monoclinic Na₃PrPm₂S₆ (C2/m, monoclinic); DFT-r2SCAN (remark: 4f levels left out); calculated minimum direct band gap 2.80 eV
NaRa2ReO6 (Fm-3m); DFT-HSE06; calculated minimum direct band gap 3.37 eV; calculated fundamental gap including spin–orbit effects 3.32 eV; calculated direct band gap with SOC 3.35 eV
Pb2OI2 (C2/m); r2SCAN+rVV10; calculated minimum direct band gap 2.43 eV; calculated fundamental gap including spin–orbit effects 2.05 eV
TlLaCl4 (Pnma); r2SCAN+rVV10; calculated minimum direct band gap 3.41 eV; calculated fundamental gap including spin–orbit effects 3.34 eV
monoclinic C₁₃H₁₈N₄O₃ (C2/c, monoclinic); DFT-HSE06; calculated minimum direct band gap 4.43 eV; calculated fundamental gap including spin–orbit effects 4.42 eV
monoclinic ErMo₂SbO₉ (C2/c, monoclinic); DFT-HSE06 (remark: 4f levels left out); calculated minimum direct band gap 4.25 eV; calculated fundamental gap including spin–orbit effects 4.21 eV; calculated direct band gap with SOC 4.25 eV
AsSF (P21/m); DFT-HSE06; calculated minimum direct band gap 3.57 eV; calculated fundamental gap including spin–orbit effects 3.43 eV
triclinic Co₃TeO₈ (P1, triclinic); DFT-HSE06; calculated minimum direct band gap 1.35 eV; calculated fundamental gap including spin–orbit effects 1.22 eV
cubic K₂PrIO₆ (Fm-3m, cubic); DFT-HSE06 (remark: 4f levels left out); calculated minimum direct band gap 4.26 eV; calculated fundamental gap including spin–orbit effects 4.23 eV; calculated direct band gap with SOC 4.26 eV
cubic MgNbOsGa (F-43m, cubic); DFT-HSE06; calculated minimum direct band gap 1.38 eV; calculated fundamental gap including spin–orbit effects 0.88 eV; calculated direct band gap with SOC 1.33 eV
tetragonal Fr₂SeCl₄ (I4/mmm, tetragonal); r2SCAN+rVV10; calculated minimum direct band gap 2.60 eV; calculated fundamental gap including spin–orbit effects 2.56 eV; calculated direct band gap with SOC 2.59 eV
Hg3TeS2 (Cc); DFT-HSE06; calculated minimum direct band gap 0.12 eV; calculated fundamental gap including spin–orbit effects 0.00 eV
triclinic C₁₃H₁₅BrNO₅Re (P-1, triclinic); r2SCAN+rVV10; calculated minimum direct band gap 3.11 eV; calculated fundamental gap including spin–orbit effects 2.95 eV
triclinic Cu₂MnAsO₆ (P1, triclinic); r2SCAN+U; calculated minimum direct band gap 0.38 eV
KMnPO3F3 (P21/c); DFT-HSE06; calculated minimum direct band gap 3.38 eV
monoclinic SrLaFeSnO₆ (Pc, monoclinic); DFT-HSE06; calculated minimum direct band gap 3.81 eV; calculated fundamental gap including spin–orbit effects 3.79 eV